DD-RSH-CAM predicts that Al2SSe2 (Imm2) has a theoretical VBM–CBM gap of 3.8 eV.
OFR2 gives Ti2NbSn (Ama2) (on the lattice of Ti2VSn) a theoretical VBM–CBM gap of 0.0 eV.
r2SCAN gives SrMg2Sn2 (I4/mmm) (+1.2% uniaxial strain along [110]) a theoretical VBM–CBM gap of 0.0 eV.
HISS gives palmierite-type Ba3Nb2O8 a theoretical VBM–CBM gap of 6.9 eV.